First-principles data

At the HSE06@PBE level, the indium gallium aluminum nitride InGaAl₄N₆ (P3m1) (-0.75% biaxial strain in the (0001) plane) shows a calculated smallest direct gap of 2.559 eV.

According to LAK, Ge2SiC (P3m1) (at 12 GPa) has a volume of 16.7 Å³ per atom.

According to DFT-LDA, TaW2N3 (P-6m2) has a density of 16.32 g/cm³, a mean distance to the nearest neighbour of 2.171 Å, a lattice constant a of 2.855 Å, a lattice constant c of 8.511 Å and a mean distance from the W site to its 6 nearest neighbours of 2.167 Å.

According to r2SCAN meta-GGA, orthorhombic SiC (Pmm2) has a density of states within about 0.4 eV of the Fermi level of 0.118 states/eV per atom.

At the rSCAN level, monoclinic Sn$_3$GeO$_8$ (P2) (-1% uniaxial strain along [010]) shows a volume of 11.1 Å³ per atom.

According to RPBE, rhombohedral Fe$_2$CoPd (R3m) (remark: doubtful: it includes the strain energy of another functional's geometry) has an energy of formation of 0.06 eV per atom.

At the DFT (PBE) level, orthorhombic GeSiO$_4$ (C222$_1$) (-1% uniaxial strain along [001]) shows a lattice constant a of 7.188 Å, a lattice constant b of 7.197 Å, a lattice constant c of 7.042 Å, a density of 3.003 g/cm³, a shortest distance from Si to its first shell of neighbours of 1.635 Å and a longest distance from Si to its first shell of neighbours of 1.637 Å.

According to GFN1-xTB (tight binding), TaW2MoS8 (Pmm2) (+1.6% uniaxial strain along [100]) has a density of states within about 0.4 eV of the Fermi level of 0.285 states/eV per atom, an energy relative to the unstrained cell of 2.298 meV/atom and a uniaxial stress, positive in tension of 2.511 GPa.

According to PET-OMAD-S (machine-learned potential), monoclinic HfZr$_2$TiO$_8$ (P2) (at 1.5 GPa) has a volume of 13.2 Å³ per atom.

According to GFN1-xTB (tight binding), IrNi3Si4 (Pm) (+1.5% biaxial strain in the (010) plane, other dimensions held) (remark: doubtful: it relaxed to a cell whose proportions differ from the given one's by over 8%) has an energy relative to the unstrained cell of 5.184 meV/atom and a mean in-plane stress, positive in tension of 3.663 GPa.

According to DFT (PBE), monoclinic CoPtPdNi (Pm) (+1% biaxial strain in the (001) plane, other dimensions held) has a density of states within about 0.2 eV of the Fermi level of 1.258 states/eV per atom, a spin polarisation near the Fermi level of -68.79 % and a largest spin moment on one atom of 1.937 μB.

According to GFN1-xTB (tight binding), an atomically thin sheet of WMoSe$_4$ (+2% biaxial strain in its plane) has an energy relative to the unstrained cell of 8.300 meV/atom and a mean in-plane stress, positive in tension of 2.017 N/m.

According to r2SCAN+rVV10, orthorhombic YScInN$_3$ (Imm2) (+5.4% shear strain between [001] and [100]) has a mean electron mass of 0.42 electron masses.

According to DFT (PBEsol), TlPbCl2Br (Pmma) (at 6 GPa) has a density of 7.402 g/cm³, a mean distance to the nearest neighbour of 2.988 Å, a shortest distance from Cl to its first shell of neighbours of 2.896 Å, a longest distance from Cl to its first shell of neighbours of 3.294 Å and a change in volume of -28.90 %.

According to MACE-MPA-0 (machine-learned potential), tetragonal Sr$_2$AlBiO$_6$ (P4/mmm) has a volume of 13.5 Å³ per atom.

At the r2SCAN meta-GGA level, trigonal TiWC (P3m1) (+2% biaxial strain in the (10-10) plane) shows a mean Fermi velocity of 2.331 10⁵ m/s, an energy relative to the unstrained cell of 14.18 meV/atom and a mean in-plane stress, positive in tension of 9.020 GPa.